{"formula": "amorphous ternary oxide containing indium and zinc in a mole ratio of 2 to 1", "case": "Zn atom (bonded to 4 O; 2.75 Å from the defect) at interstitial H (charge +1; as a hydroxyl; nearest metals In at 2.6 Å, In at 2.6 Å, In at 2.7 Å, Zn at 2.8 Å and Zn at 2.9 Å)", "xc": "HSE06 on r²SCAN geometries", "remark": "such values missed their lab check; a learned potential made the glass", "⁶⁷Zn quadrupole coupling C_Q (eQV_zz/h) [MHz]": 20.3}
{"formula": "amorphous In-Zn oxide (In:Zn = 1:5)", "case": "Zn atom (bonded to 3 O; 3.45 Å from the defect) at an O vacancy (charge +2; the missing O was bonded to 4 Zn; nearest metals Zn at 1.9 Å, Zn at 2.2 Å, Zn at 2.5 Å, Zn at 2.5 Å and Zn at 3.3 Å)", "xc": "LAK on r²SCAN geometries", "remark": "such values missed their lab check; a learned potential made the glass", "⁶⁷Zn quadrupole coupling C_Q (eQV_zz/h) [MHz]": 53.8}
{"formula": "amorphous ternary oxide containing gallium and zinc in a mole ratio of 1 to 1", "case": "Zn atom (bonded to 4 O at 1.89 to 2.01 Å), undefected host, quenched structure no. 3", "xc": "HSE06 on r²SCAN geometries", "remark": "such values missed their lab check; a learned potential made the glass", "⁶⁷Zn quadrupole coupling C_Q (eQV_zz/h) [MHz]": -19.4}
{"formula": "amorphous ternary oxide containing indium and zinc in a mole ratio of 1 to 2", "case": "Zn atom (with a share of the trapped electrons; neighbours O at 1.92 and 1.94 Å; nearest metal In at 2.69 Å; 1.75 Å from the defect) at an O vacancy (charge 0; the missing O was bonded to 1 In and 3 Zn; nearest metals Zn at 1.7 Å, In at 2.4 Å, Zn at 2.4 Å, Zn at 2.7 Å and Zn at 3.0 Å)", "xc": "r2SCAN", "remark": "such values missed their lab check; a learned potential made the glass", "⁶⁷Zn quadrupole coupling C_Q (eQV_zz/h) [MHz]": 43.8, "quadrupolar asymmetry parameter ηQ": 0.10}
{"formula": "amorphous Ga-Zn oxide (Ga:Zn = 1:5)", "case": "Zn atom (bonded to 4 O at 1.92 to 2.06 Å), defect-free, quenched sample 5", "xc": "r2SCAN", "remark": "such values missed their lab check; a learned potential made the glass; the sign means little, as η is near 1", "⁶⁷Zn quadrupole coupling C_Q (eQV_zz/h) [MHz]": 26.3, "quadrupolar asymmetry parameter ηQ": 0.95}
{"formula": "amorphous ternary oxide containing gallium and zinc in a mole ratio of 1 to 2", "case": "Zn atom (bonded to 4 O at 1.93 to 2.09 Å), undefected host, quenched structure no. 4", "xc": "r2SCAN", "remark": "such values missed their lab check; a learned potential made the glass", "⁶⁷Zn quadrupole coupling C_Q (eQV_zz/h) [MHz]": 37.1, "quadrupolar asymmetry parameter ηQ": 0.35}
{"formula": "amorphous In-Zn oxide (In:Zn = 1:3)", "case": "Zn atom (bonded to 5 O; 3.57 Å from the defect) at an O vacancy (charge +2; the missing O was bonded to 1 In and 3 Zn; nearest metals Zn at 2.4 Å, In at 2.4 Å, Zn at 2.5 Å, Zn at 2.7 Å and Zn at 2.9 Å)", "xc": "HSE06 on r²SCAN geometries", "remark": "such values missed their lab check; a learned potential made the glass; the sign means little, as η is near 1", "⁶⁷Zn quadrupole coupling C_Q (eQV_zz/h) [MHz]": -18.9}
{"formula": "amorphous In-Ga-Zn oxide (In:Ga:Zn = 1:1:4)", "case": "Zn atom (bonded to 4 O; 3.73 Å from the defect) at an O vacancy holding one H (charge -1; as H on metal; the missing O was bonded to 1 In, 1 Ga and 2 Zn; nearest metals Ga at 1.9 Å, Zn at 2.1 Å, In at 2.4 Å, Zn at 2.6 Å and In at 3.3 Å)", "xc": "r2SCAN", "remark": "such values missed their lab check; a learned potential made the glass; it may ionize in a larger cell; metals trap two of the electrons, and in HSE06 such forms are almost never as stable as charge +1", "⁶⁷Zn quadrupole coupling C_Q (eQV_zz/h) [MHz]": 24.5, "quadrupolar asymmetry parameter ηQ": 0.89}
{"formula": "amorphous In-Ga-Zn-O (In:Ga:Zn = 2:1:2)", "case": "Zn atom (bonded to 4 O at 1.92 to 2.03 Å), undefected host, quenched structure no. 6", "xc": "HSE06 on r²SCAN geometries", "remark": "such values missed their lab check; a learned potential made the glass", "⁶⁷Zn quadrupole coupling C_Q (eQV_zz/h) [MHz]": -18.5}
{"formula": "amorphous In-Ga-Zn-O (In:Ga:Zn = 2:1:3)", "case": "Zn atom (bonded to 4 O at 1.96 to 2.07 Å), undefected host, quenched structure no. 3", "xc": "r2SCAN", "remark": "such values missed their lab check; a learned potential made the glass", "⁶⁷Zn quadrupole coupling C_Q (eQV_zz/h) [MHz]": 18.5, "quadrupolar asymmetry parameter ηQ": 0.68}
{"formula": "amorphous In-Ga-Zn oxide (In:Ga:Zn = 1:3:6)", "case": "Zn atom (bonded to 4 O; 2.82 Å from the defect) at an O vacancy (charge +2; the missing O was bonded to 4 Zn; nearest metals Zn at 2.4 Å, Zn at 2.8 Å, Zn at 3.0 Å, Zn at 3.1 Å and Ga at 3.6 Å)", "xc": "HSE06 on r²SCAN geometries", "remark": "such values missed their lab check; a learned potential made the glass; includes a lasting rearrangement of the glass", "⁶⁷Zn quadrupole coupling C_Q (eQV_zz/h) [MHz]": 28.5}
{"formula": "amorphous In-Ga-Zn-O (In:Ga:Zn = 1:2:1)", "case": "Zn atom (bonded to 4 O; 3.78 Å from the defect) at interstitial H (charge -1; as H on metal; nearest metals Ga at 1.6 Å, Ga at 1.8 Å, Ga at 2.8 Å, In at 3.0 Å and Ga at 3.2 Å)", "xc": "r2SCAN", "remark": "such values missed their lab check; a learned potential made the glass; usually not the lowest form at this charge", "⁶⁷Zn quadrupole coupling C_Q (eQV_zz/h) [MHz]": 24.9, "quadrupolar asymmetry parameter ηQ": 0.21}
{"formula": "InGaZnO4 (amorphous)", "case": "Zn atom (bonded to 5 O; 3.75 Å from the defect) at an O vacancy with one H 2.3 Å away (charge -1; as H on metal; the missing O was bonded to 3 In and 1 Ga; the metals nearest to the vacant site are In at 1.9 Å, In at 1.9 Å, Ga at 2.1 Å, In at 2.6 Å and Ga at 3.6 Å)", "xc": "HSE06 on r²SCAN geometries", "remark": "such values missed their lab check; a learned potential made the glass; it may ionize in a larger cell; metals trap two of the electrons, and in HSE06 such forms are almost never as stable as charge +1", "⁶⁷Zn quadrupole coupling C_Q (eQV_zz/h) [MHz]": -17.2}
{"formula": "amorphous ternary oxide containing gallium and zinc in a mole ratio of 2 to 1", "case": "Zn atom (bonded to 4 O at 1.94 to 2.27 Å), undefected host, quenched structure no. 5", "xc": "HSE06 on r²SCAN geometries", "remark": "such values missed their lab check; a learned potential made the glass; the sign means little, as η is near 1", "⁶⁷Zn quadrupole coupling C_Q (eQV_zz/h) [MHz]": 22.5}
{"formula": "amorphous In-Ga-Zn-O (In:Ga:Zn = 1:1:2)", "case": "Zn atom (bonded to 4 O; 3.38 Å from the defect) at an O vacancy (charge 0; the missing O was bonded to 1 In, 1 Ga and 2 Zn; nearest metals Zn at 1.8 Å, In at 1.9 Å, Zn at 1.9 Å, Ga at 2.5 Å and Zn at 3.4 Å)", "xc": "LAK on r²SCAN geometries", "remark": "such values missed their lab check; a learned potential made the glass", "⁶⁷Zn quadrupole coupling C_Q (eQV_zz/h) [MHz]": -25.0}
{"formula": "amorphous ternary oxide containing gallium and zinc in a mole ratio of 5 to 1", "case": "Zn atom (bonded to 4 O at 1.93 to 2.07 Å), undefected host, quenched structure no. 4", "xc": "r2SCAN", "remark": "such values missed their lab check; a learned potential made the glass", "⁶⁷Zn quadrupole coupling C_Q (eQV_zz/h) [MHz]": 20.4, "quadrupolar asymmetry parameter ηQ": 0.79}